DFT results

Crystal, Symmetry, System, Method, Remark, E_vac − E_CBM [eV]
MgBa₂AsSb, -, "(100) film, about 10 Å thick (on the ordered crystal's own axes)", DFT-LDA, -, 3.0
Pt₂SnO₆, -, "neutral O vacancy (V_O) (next to 1 Pt and 2 Sn) in a sheet, 27-atom cell", HSE06 hybrid DFT, doubtful, 5.1
BSe, No. 164, "sheet, 1 layer", r2SCAN+D3(BJ), -, 2.6
CdMg₂S₂Se(0 1 0) slab, No. 36, 3.6 Å film, r2SCAN meta-GGA, -, 2.9